Calculated properties

Calculations on hexagonal Ag3 Al6 Cu1 Sc2 (P6̄m2, no. 187) with r2SCAN (remark: doubtful: the cell and its end members may not have kept one structure) yield a formation energy referenced to the P6/mmm phases of ScCu₂Al₃ and ScAg₂Al₃ of 9.302 meV/atom.